DFT results

CsTlCdBr4 (P21/m, No. 11) by r2SCAN+rVV10 -> Cs-site Vzz 2.80 ×10²¹ V/m², ηQ(Cs) 0.88, magnitude of e²qQ/h at the Cs site 0.232 MHz, highest zero-field quadrupole resonance frequency of the Cs nuclei 0.046 MHz, Tl-site Vzz -6.97 ×10²¹ V/m², ηQ(Tl) 0.80
Sr2ScZrAs4 (P2/m, No. 10) by r2SCAN+rVV10 -> Sc-site Vzz 0.43 ×10²¹ V/m², ηQ(Sc) 0.74, magnitude of e²qQ/h at the Sc site 2.30 MHz, highest zero-field quadrupole resonance frequency of the Sc nuclei 0.465 MHz, Zr-site Vzz 1.23 ×10²¹ V/m², ηQ(Zr) 0.76
AgMg2NpO6 (R3) by DFT-r2SCAN -> Ag-site Vzz 3.64 ×10²¹ V/m², ηQ(Ag) 0.00
Rb2Sb2Te3S (P1, No. 1) by r2SCAN+rVV10 -> S-site Vzz 14.3 ×10²¹ V/m², ηQ(S) 0.46, magnitude of e²qQ/h at the S site 23.9 MHz, highest zero-field quadrupole resonance frequency of the S nuclei 12.4 MHz
La6Pt5Cu (P-1, No. 2) by DFT-r2SCAN -> Cu-site Vzz 3.93 ×10²¹ V/m², ηQ(Cu) 0.57, magnitude of e²qQ/h at the Cu site 20.9 MHz, highest zero-field quadrupole resonance frequency of the Cu nuclei 11.0 MHz
YBi2O4Se (P4/mmm, No. 123) by DFT-r2SCAN -> O-site Vzz -6.83 ×10²¹ V/m², ηQ(O) 0.87, magnitude of e²qQ/h at the O site 4.23 MHz, highest zero-field quadrupole resonance frequency of the O nuclei 1.14 MHz, Se-site Vzz -27.9 ×10²¹ V/m², ηQ(Se) 0.00
YNi4Ge (Cmmm, No. 65) by DFT-r2SCAN -> Y-site Vzz 8.43 ×10²¹ V/m², ηQ(Y) 0.46, Ge-site Vzz 5.68 ×10²¹ V/m², ηQ(Ge) 0.36, magnitude of e²qQ/h at the Ge site 26.9 MHz, highest zero-field quadrupole resonance frequency of the Ge nuclei 4.44 MHz
CaCrO4·H2O (Pbca, No. 61) by DFT-r2SCAN -> Ca-site Vzz 1.57 ×10²¹ V/m², ηQ(Ca) 0.86, magnitude of e²qQ/h at the Ca site 1.55 MHz, highest zero-field quadrupole resonance frequency of the Ca nuclei 0.306 MHz, Cr-site Vzz 1.87 ×10²¹ V/m², ηQ(Cr) 0.57
NaTl5Cl6 (C2/m, No. 12) by r2SCAN+rVV10 -> Na-site Vzz 0.52 ×10²¹ V/m², ηQ(Na) 0.16, magnitude of e²qQ/h at the Na site 1.32 MHz, highest zero-field quadrupole resonance frequency of the Na nuclei 0.662 MHz
Zr5AlPb2 (I4/mcm) by DFT-r2SCAN -> Al-site Vzz 1.52 ×10²¹ V/m², ηQ(Al) 0.00, magnitude of e²qQ/h at the Al site 5.40 MHz, highest zero-field quadrupole resonance frequency of the Al nuclei 1.62 MHz, Pb-site Vzz 24.9 ×10²¹ V/m², ηQ(Pb) 0.87
Sc2ZrPd3 (Cmmm) by DFT-r2SCAN -> Sc-site Vzz 0.43 ×10²¹ V/m², ηQ(Sc) 0.21, magnitude of e²qQ/h at the Sc site 2.29 MHz, highest zero-field quadrupole resonance frequency of the Sc nuclei 0.489 MHz, Zr-site Vzz -0.98 ×10²¹ V/m², ηQ(Zr) 0.67
K3NaMgCl6 (R-3c) by r2SCAN+rVV10 -> Cl-site Vzz 3.48 ×10²¹ V/m², ηQ(Cl) 0.30, magnitude of e²qQ/h at the Cl site 6.87 MHz, highest zero-field quadrupole resonance frequency of the Cl nuclei 3.49 MHz
Np2H2TeS (P-3m1, No. 164) by DFT-r2SCAN -> S-site Vzz 0.89 ×10²¹ V/m², ηQ(S) 0.00, magnitude of e²qQ/h at the S site 1.49 MHz, highest zero-field quadrupole resonance frequency of the S nuclei 0.746 MHz
TiPd2Zn2In (P-3m1, No. 164) by DFT-r2SCAN -> In-site Vzz -15.8 ×10²¹ V/m², ηQ(In) 0.00, magnitude of e²qQ/h at the In site 295 MHz, highest zero-field quadrupole resonance frequency of the In nuclei 49.2 MHz
HfTiO4 (P2/c, No. 13) by DFT-r2SCAN -> Hf-site Vzz -17.0 ×10²¹ V/m², ηQ(Hf) 0.43, magnitude of e²qQ/h at the Hf site 1384 MHz, highest zero-field quadrupole resonance frequency of the Hf nuclei 291 MHz, Ti-site Vzz -6.35 ×10²¹ V/m², ηQ(Ti) 0.26
Ca8Mn5Ti3O24 (P4/mmm, No. 123) by r2SCAN+U -> Ca-site Vzz -0.13 ×10²¹ V/m², ηQ(Ca) 0.17, magnitude of e²qQ/h at the Ca site 0.129 MHz, highest zero-field quadrupole resonance frequency of the Ca nuclei 0.027 MHz